Calculated properties

* TaNbN2(100) [Imm2, orthorhombic], 4.4 Å film: PBE surface energy σ 2.98 J m-2
* hcp Cu(0001), 12.6 Å film: PBE surface energy σ 1.28 J m-2; vs lab value: Cu (Fm-3m): mean surface energy 1.67 J/m²
* Ag3Pt(111) [Pm-3m, cubic], 9.3 Å film: PBEsol surface energy σ 1.22 J m-2
* YAlN2(11-20) [R-3m, rhombohedral], 8.0 Å film: PBEsol surface energy σ 2.17 J m-2
* MoSiC2 [R3m], (11-20) surface, 4.7 Å film: PBE surface energy σ 1.81 J m-2
* Heusler LiIrGa2(110), 6.4 Å film: PBEsol surface energy σ 1.16 J m-2
* Ti3O5(001) [Cmcm, orthorhombic], 9.9 Å film: r²SCAN (remark: doubtful: it includes the strain energy of another functional's geometry) surface energy σ 1.35 J m-2
* PtCu(110) [P4mm, tetragonal], 7.7 Å film: PBE (remark: doubtful: it includes the strain energy of another functional's geometry) surface energy σ 1.71 J m-2
* ScAlO3(001) [C2/m, monoclinic], 12.8 Å film: rigid-ion Morse (force field) surface energy σ 1.34 J m-2
* Ru3Co4(100) [C2/m, monoclinic], 12.4 Å film: PBE (remark: doubtful: it includes the strain energy of another functional's geometry) surface energy σ 2.68 J m-2
* WTiO4(100) [I-4m2, tetragonal], 7.8 Å film: PBEsol surface energy σ 1.01 J m-2
* InAlPAs(11-20) [R3m, rhombohedral], 6.1 Å film: PBEsol surface energy σ 0.78 J m-2
* anti-NiAs-type NbN(11-20), 8.9 Å film: PET-OMAD-S (machine-learned potential) surface energy σ 2.53 J m-2
* CdHgTe2(11-20) [P3m1, trigonal], 6.9 Å film: PET-OMat-S (machine-learned potential) surface energy σ 0.13 J m-2
* Hf4PtCd(100) [C2/m, monoclinic], 11.3 Å film: r²SCAN (remark: doubtful: it includes the strain energy of another functional's geometry) surface energy σ 2.75 J m-2
* Cd4ZnTe5(11-20) [R3m, rhombohedral], 6.8 Å film: PET-OMAD-S (machine-learned potential) surface energy σ 0.27 J m-2
* PtNi2(10-11) [P-3m1, trigonal], 6.4 Å film: PBE (remark: doubtful: it includes the strain energy of another functional's geometry) surface energy σ 2.39 J m-2
* LuAl3 [P63/mmc], (0001) surface, 4.6 Å film: PBEsol surface energy σ 1.33 J m-2
* B1 BaO(001), 11.0 Å film: SevenNet-l3i5 (machine-learned potential) surface energy σ 0.30 J m-2
* Ba2TiNbS6(10-10) [P-3m1, trigonal], 17.5 Å film: MACE-MPA-0 (machine-learned potential) surface energy σ 0.24 J m-2
* bcc Cr(110), 8.0 Å film: PBEsol (remark: doubtful) surface energy σ 3.62 J m-2; vs lab value: Cr (bcc, Im-3m): mean surface energy 2.32 J/m² (best value, extrapolated to 0 K)
* β-NiAs2(010), 5.8 Å film: LDA (remark: doubtful: it includes the strain energy of another functional's geometry) surface energy σ 1.34 J m-2
* Th2S3-type Ti2O3(100), 15.6 Å film: LDA+U (remark: doubtful: it includes the strain energy of another functional's geometry) surface energy σ 2.15 J m-2
* fct PtFe(110), 3.8 Å film: SevenNet-0 (machine-learned potential) surface energy σ 1.50 J m-2